Calculated properties

* Sn₃Se₄ [P2₁/c]: r²SCAN+rVV10 theoretical bandgap energy 0.00 eV
* Mg₂Ga₂S₅ [P3̄m1], -1% biaxial strain in the (0001) plane: sX-LDA atomic volume 19.0 A^3/atom
* NiAuPd₃In [P6̄m2]: DFT (r2SCAN) heat of formation -0.17 eV atom⁻¹
* TiAu₄ [Pnma]: DFT (r2SCAN) heat of formation -0.31 eV atom⁻¹
* Hf₆Zn₄InPb [I4/mmm], +3% biaxial strain in the (001) plane: r²SCAN+rVV10+SOC mean density of states in a window of roughly ±0.4 eV centred on EF 0.692 states/eV per atom
* Mg₂RhAl₃ [R3̄m], at 10 GPa: r²SCAN+SOC atomic volume 15.3 A^3/atom
* MoCo₂PtSi₅ [Cm]: DFT (PBEsol) atomic volume 14.0 A^3/atom
* WRu [Pmma]: WC mean density of states in a window of roughly ±0.2 eV centred on EF 1.034 states/eV per atom, ⟨vF⟩ 3.868 10⁵ m/s